Computed values

| Crystal | Symmetry | System | Method | Remark | Result |
|---|---|---|---|---|---|
| Co(acac)2 adsorbed on Si-terminated CoSi2(111) precovered with 16.1 Si per nm² | - | 1.49 nm² cell, acac: acetylacetonate | rev-vdW-DF2 | - | net Bader charge on the adsorbate -1.48 e; work function change on adsorption -1.16 eV; highest harmonic wavenumber of the adsorbate 3110 cm-1 |
| ZrO2 with the monoclinic P21/c structure and dual cation substitution by La (3.12%) and Nb (3.12%) | - | zero external stress, random alloy modelled by one Zr30LaNbO64 SQS | DFT (r2SCAN) | not checked against measurements | shortest edge of the pseudocubic cell 5.168 Å; middle edge of the pseudocubic cell 5.240 Å; longest edge of the pseudocubic cell 5.337 Å |
| 4H-silicon carbide | - | Y(Si), 4H polytype, quasicubic silicon site, -1 charge state, defect density 1 × 10²⁰ cm⁻³, without phonon-electron scattering, orientational average | HSE06 (partly with r2SCAN force constants) + T-matrix and Boltzmann transport | the same calculation in r2SCAN missed its lab check on dopants that give free carriers; the defect's scattering is probably a little low; from a small supercell, whose images affect the defect strongly | lattice thermal conductivity at 300 K (with only the defect's force-constant change) 206 W/(m K) |
| uncovered (111) face of iridium | - | N atom (in C6H18N3Sn; bonded to 2 C and Sn) of reacted Sn(NMe2)4 (split into C6H18N3Sn (on Ir) and C2H6N (on Ir)), surface coverage 0.98 nm⁻² | r2SCAN ΔSCF on r2SCAN+rVV10 geometries | not checked against measurements; other products may be lower | initial-state part of the N 1s shift (relative to N bonded to 2 C and Sn in gaseous Sn(NMe2)4, after adding the adsorbate-free surface's work function) 2.03 eV |
| amorphous phase of In-Ga-Zn-O with 3:1:2 cation stoichiometry | - | Ga atom (bonded to 4 O; 2.50 Å from the defect) at interstitial H (charge -1; as a hydroxyl; nearest metals Ga at 2.5 Å, In at 2.8 Å, Zn at 2.8 Å, Zn at 3.2 Å and Ga at 3.3 Å) | HSE06 on r2SCAN geometries | such values missed their lab check; a learned potential made the glass; it may ionize in a larger cell; metals trap two of the electrons, and in HSE06 such forms are almost never as stable as charge +1 | quadrupole coupling C_Q of ⁷¹Ga 26.2 MHz |
| BaIrIn2 | Cmcm, #63 | structure optimized with r2SCAN, axes chosen so that b > c > a | LAK | - | ballistic conductance per area (across the (001) plane) 0.364 ×10¹⁵ S/m²; ballistic conductance per area (across the (100) plane) 0.405 ×10¹⁵ S/m²; ballistic conductance per area (across the (010) plane) 0.220 ×10¹⁵ S/m²; ballistic conductance per area (across the (110) plane) 0.389 ×10¹⁵ S/m²; ballistic conductance per area (across the (101) plane) 0.398 ×10¹⁵ S/m²; ballistic conductance per area (across the (011) plane) 0.343 ×10¹⁵ S/m² |
| gas-phase dissociative electron attachment e⁻ + HMe-amd → Me-amd + H⁻ | - | parent molecule: N,N'-dimethylacetamidine | PBE0-D3(BJ)//ωB97X-D3(BJ) | not checked against measurements | thermochemical threshold energy at 0 K 3.30 eV |
| transition state (TS) of MoCl5(g) + cyclo[NHSiH2NHSiH2](g) → Mo(NHSiH2NHSiH2Cl)Cl4(g) | - | doublet path; second reactant: a molecular model of a silazane ring of two Si; surface modeled: silicon nitride | ωB97X-D3(BJ) | - | magnitude of the imaginary frequency 121 cm-1; total Hirshfeld charge on the first reactant's atoms 0.02 e; net spin population on the first reactant's atoms 1.00 |
| gas-phase reaction HfCl3I → HfCl3 + I | - | - | ωB97M-V//PBE0-D3(BJ) | not checked against measurements | bond dissociation enthalpy at 298 K 339.0 kJ/mol; Gibbs energy of reaction at 298 K and 1 bar 300 kJ/mol; Gibbs energy of reaction at 500 K and 1 bar 272 kJ/mol; Gibbs energy of reaction at 700 K and 1 bar 245 kJ/mol |
| bare TiN(100) surface | - | tricarbonyl(2,3-dimethylbutadiene)ruthenium adsorbed on a full inhibitor layer of trimethoxy(propyl)silane (bound by Si(nPr)(OMe)3 → SiC5H13O2* + CH3O*; 1.7 per nm²), less one molecule per cell,, 1.78 nm² periodic slab model | r2SCAN+rVV10 | not checked against measurements | molecular adsorption energy (negative if bound) -1.71 eV |
| an O vacancy holding one H in amorphous In-Ga-Zn oxide (In:Ga:Zn = 2:1:2) | - | Fermi level at the conduction band minimum, against ½O2 and ½H2 | HSE06 (relaxed in HSE06) | a learned potential made the glass; not checked against measurements | standard deviation over sites of the formation energy (charge +1) 0.34 eV |
| a-HfO2 with a surface OH coverage of 6.7 per nm² | - | reaction O-H* + Hf(MeCp)2Me2 → O-Hf(MeCp)2Me* + CH4 (Hf(MeCp)2Me2 = dimethylbis(methylcyclopentadienyl)hafnium) at a full inhibitor layer of (dimethylamino)trimethylsilane (bound by SiMe3(NMe2) + H* → SiC3H9* + C2H7N; 2.5 per nm²), less one molecule per cell,, 1.19 nm² periodic slab model | r2SCAN+rVV10 | not checked against measurements; one patch of a glass that a learned potential made | transition-state energy (relative to the separated reactants) 0.36 eV; activation barrier (from the adsorbed state) 1.42 eV; shift of the transition-state energy by the inhibitor (inhibited less uninhibited surface, each at its best site) 0.88 eV |